HSE06 predicts that Ca₄N₂Se [Cmcm, No. 63] (P = 10 GPa) has a calculated smallest direct gap of 2.092 eV.
HSE06 gives SrPbHf2O6 [Imm2] a calculated smallest direct gap of 4.921 eV and a 50th-percentile optical transition energy of 8.934 eV.